DFT results

r2SCAN meta-GGA predicts that RhCa₃O₆ (space group R3̄) has an average volume per atom of 13.7 Å³ per atom.